DFT results

compound, space group, case, method, remark, result
tellurium, #148, bromine at a substitutional site (Br_Te), r2SCAN+rVV10 with HSE06 band edges, further charges may be stable, transition level above valence band (+1/-1) 0.44 eV; transition level below conduction band (+1/-1) 0.45 eV
BeSiAsP, #9, substitutional aluminum impurity at the silicon site (Al_Si), HSE06, -, transition level above valence band (0/-1) 0.05 eV; transition level below conduction band (0/-1) 1.66 eV
Ag2InAlO4, #164, "missing oxygen atom (v_O), 2d (1/3, 2/3, z) with z = 0.09", r2SCAN with HSE06 band edges, further charges may be stable, transition level above valence band (+1/0) 0.81 eV; transition level below conduction band (+1/0) 1.24 eV
hafnium silicate, #141, substitutional tungsten impurity at the silicon site (W_Si), HSE06, -, transition level above valence band (+2/+1) 3.25 eV; transition level below conduction band (+2/+1) 3.99 eV; transition level above valence band (+1/0) 4.69 eV; transition level below conduction band (+1/0) 2.54 eV; transition level above valence band (0/-1) 5.28 eV; transition level below conduction band (0/-1) 1.95 eV